Task: estimate the r2SCAN result for AsBa4BiMg2Sb2 [Pm, no. 6].
Answer: ΔHf -1.09 eV/atom

Task: estimate the PBEsol result for IrCuAl2 [Cmme].
Answer: ΔHf -0.66 eV/atom